At the HISS level, Al on C's site in 4H-SiC (P63mc) (on the hexagonal site of C, net spin 2 μB at charge +1 and 1 μB at charge 0) (remark: the same atoms are lower as another defect; the spin is unsure; such values missed their lab check) shows a PL FWHM (0 K, hole capture, initial charge 0) of 0.41 eV.
According to HSE, a nearest-neighbor W_Hf–H_i pair in ordered Hf0.5Zr0.5O2 (No. 7) (net spin 1 μB at charge 0 and 2 μB at charge -1, in a metastable form at charge 0) (remark: the host also self-traps holes; such values missed their lab check) has a PL FWHM (0 K, hole capture, initial charge -1) of 0.53 eV.
At the HISS level, a nearest-neighbor Mn_Ga–S_N pair in GaN (net spin 3 μB at charge +2 and 4 μB at charge +1) (remark: the pair isn't bound at some charges; such values missed their lab check) shows an emission FWHM at 0 K for electron capture in charge state +2 of 0.44 eV.
At the r²SCAN level, a C_i center in monoclinic ZrO2 (No. 14) (net spin 0 μB at charge 0 and 1 μB at charge -1, in a metastable form at charge 0) (remark: one charge is never the lowest (negative U); the host also self-traps holes; such values missed their lab check) shows a PL FWHM (0 K, hole capture, initial charge -1) of 0.57 eV.